First-principles data

With rVV10, we obtain for v_C^{×} (site 2 of 3) in C1 Sn1 (P63mc) (supercell of 36 atoms) (remark: doubtful) a total magnetic moment per cell of 0.245 μ_B and a largest on-site spin moment of 0.035 μ_B.
Calculations on C_N (site 1 of 2) in N2 O1 Ti2 (Cc) (x_C = 8.33%) with mBJ yield a total magnetic moment per cell of 1 μ_B and a largest on-site spin moment of 0.354 μ_B.
With r²SCAN, we obtain for v_Al^{×} (site 2 of 3) in Al3 Lu1 O6 (R3) (supercell of 40 atoms) a total magnetic moment per cell of 3 μ_B and a largest on-site spin moment of 0.383 μ_B.
With PBE+rVV10L, we obtain for v_F^{×} in fluorite CaF2 (supercell of 24 atoms) a total magnetic moment per cell of 1 μ_B and a largest on-site spin moment of 0.044 μ_B.
With r2SCAN+rVV10, we obtain for S_i^{×} in Cr1 K1 P2 S7 (C2) (supercell of 33 atoms) a total magnetic moment per cell of 9 μ_B and a largest on-site spin moment of 2.706 μ_B.
Calculations on v_Al^{×} (site 4 of 5) in Al5 Ga1 N6 (Cm) (supercell of 36 atoms) with TPSS yield a total magnetic moment per cell of 3 μ_B and a largest on-site spin moment of 0.443 μ_B.
With LDA, we obtain for v_As^{×} in As1 Sb1 Se3 (Pnma) (supercell of 40 atoms) (remark: doubtful: the moment doesn't fit the electron count, so bands are partly filled on this k-mesh) a total magnetic moment per cell of 0.641 μ_B and a largest on-site spin moment of 0.182 μ_B.
Calculations on a neutral P vacancy (4-fold site) in KCd4P3 (R-3m) (under -3% of biaxial strain in the (0001) plane, 32-atom cell) with PBE (remark: doubtful) yield a total magnetic moment per cell of 0.294 μ_B and a largest on-site spin moment of 0.017 μ_B.
With r2SCAN+D3(BJ), we obtain for a neutral O vacancy (next to 1 Se and 2 V) in VSeO4 (P21/c) (48-atom cell) a total magnetic moment per cell of 8 μ_B and a largest on-site spin moment of 0.717 μ_B.
Calculations on v_Ga^{×} in Al1 As2 Ga2 P1 (I-4m2) ((001) biaxial strain ε = +2% (indexed on the ordered crystal's axes), 30 atoms per cell) with r²SCAN (remark: doubtful: the moment doesn't fit the electron count, so bands are partly filled on this k-mesh) yield a total magnetic moment per cell of 2.782 μ_B and a largest on-site spin moment of 0.203 μ_B.
Calculations on Zn substituting for Al (site 2 of 3) in HAl5O8 (P63mc) (1 in 10) with r²SCAN yield a total magnetic moment per cell of 1 μ_B and a largest on-site spin moment of 0.208 μ_B.
With r²SCAN, we obtain for Cu_Ta^{×} in sulvanite-type Cu3TaSe4 (P-43m) (supercell of 32 atoms) a total magnetic moment per cell of 2 μ_B and a largest on-site spin moment of 0.253 μ_B.
With r2SCAN+rVV10, we obtain for v_S^{×} (site 2 of 2) in ordered MoS0.5Se0.75Te0.75 (P3m1) (supercell of 36 atoms) (remark: doubtful) a total magnetic moment per cell of 0.146 μ_B and a largest on-site spin moment of 0.044 μ_B.
Calculations on v_As^{×} in zinc blende BAs (supercell of 32 atoms) with PBEsol yield a total magnetic moment per cell of 1 μ_B and a largest on-site spin moment of 0.040 μ_B.
Calculations on N substituting for O in ZnO (Imm2) (under -4.5% of biaxial strain in the (110) plane, 12.5% N) with HSE06 (remark: doubtful) yield a total magnetic moment per cell of 1 μ_B.
With PW91+U, we obtain for Ge substituting for Sb (site 1 of 2) in SrEuMg4Sb4 (P2/m) (25% Ge) (remark: doubtful) a total magnetic moment per cell of 6.936 μ_B and a largest on-site spin moment of 6.714 μ_B.
With PBEsol, we obtain for C_N (next to 3 Ge) in ordered Ge2.5Si0.5N4 (I-4) (1 of 16 replaced) a total magnetic moment per cell of 1 μ_B and a largest on-site spin moment of 0.397 μ_B.
Calculations on N_O (site 3 of 3) in O5 Ta2 (Pmmn) (x_N = 10%) with rSCAN (remark: doubtful) yield a total magnetic moment per cell of 1 μ_B and a largest on-site spin moment of 0.546 μ_B.
With r²SCAN, we obtain for Mn_Bi (site 1 of 3) in a sheet of Bi3 Sb1 Te6 (1 of 6 replaced) a total magnetic moment per cell of 4 μ_B and a largest on-site spin moment of 4.101 μ_B.
With PBE, we obtain for a neutral N vacancy (site 1 of 4) in Ge3N4 (P31c) (28-atom cell) (remark: doubtful) a total magnetic moment per cell of 0.499 μ_B and a largest on-site spin moment of 0.097 μ_B.
Calculations on Pb_Li (3-fold site) in Li8 O6 Sn1 (R-3) (x_Pb = 6.25%) with revTPSS yield a total magnetic moment per cell of 1 μ_B and a largest on-site spin moment of 0.276 μ_B.
Calculations on Si_Sb in paraelectric SbSI (1 of 8 replaced) with rev-vdW-DF2 yield a total magnetic moment per cell of 0.999 μ_B and a largest on-site spin moment of 0.228 μ_B.
With PBE, we obtain for Bi_Ge in Ge1 N4 Si2 (Cc) (1 of 4 replaced) a total magnetic moment per cell of 0.997 μ_B and a largest on-site spin moment of 0.173 μ_B.
With RPBE, we obtain for In_Si in 2H-SiC (doped at 1 in 18, biaxially strained by -0.75% in the (0001) plane) (remark: doubtful) a total magnetic moment per cell of 0.334 μ_B and a largest on-site spin moment of 0.030 μ_B.
Calculations on v_Al^{×} (site 1 of 4) in ordered Ga0.2Al0.8Sb (Cm) (supercell of 30 atoms) with LDA (remark: doubtful: the moment doesn't fit the electron count, so bands are partly filled on this k-mesh) yield a total magnetic moment per cell of 0.863 μ_B and a largest on-site spin moment of 0.200 μ_B.
Calculations on Rh_Zn^{×} in O4 Rh2 Zn1 (Fd-3m) (supercell of 56 atoms) with RPBE yield a total magnetic moment per cell of 3.001 μ_B and a largest on-site spin moment of 1.770 μ_B.
With LDA, we obtain for a neutral N interstitial in Ga2NAs (P-4m2) (32-atom cell) (remark: doubtful: the moment doesn't fit the electron count, so bands are partly filled on this k-mesh) a total magnetic moment per cell of 0.827 μ_B and a largest on-site spin moment of 0.110 μ_B.
Calculations on a neutral Zr vacancy in ZrTi3O8 (Cmmm) (48-atom cell) with LDA (remark: doubtful: the moment doesn't fit the electron count, so bands are partly filled on this k-mesh) yield a total magnetic moment per cell of 2.741 μ_B and a largest on-site spin moment of 0.248 μ_B.
Calculations on a neutral Si vacancy (site 1 of 3) in Si3Ge3N8 (Pm) (28-atom cell) with PBEsol+D3(BJ) yield a total magnetic moment per cell of 4 μ_B and a largest on-site spin moment of 0.677 μ_B.
Calculations on Hg_Bi^{×} in Bi1 Hg2 K2 Sb1 (P-6m2) (supercell of 24 atoms) with PBEsol (remark: doubtful) yield a total magnetic moment per cell of 0.333 μ_B and a largest on-site spin moment of 0.022 μ_B.
With vdW-DF2, we obtain for Ga_Si in Ge1 O6 Si2 (C2) (1 of 8 replaced) a total magnetic moment per cell of 1 μ_B and a largest on-site spin moment of 0.188 μ_B.
With LDA, we obtain for P_S (next to 1 Hf and 2 Sn) in Hf1 S4 Sn1 (Imma) (1 of 16 replaced) a total magnetic moment per cell of 1 μ_B and a largest on-site spin moment of 0.240 μ_B.